Calculated properties

cubic diindium trioxide, W(In)-O(i) associate, charge state +1, C1 symmetry / PBEsol at r2SCAN's lattice / O–W bond length at the defect: 1.838 Å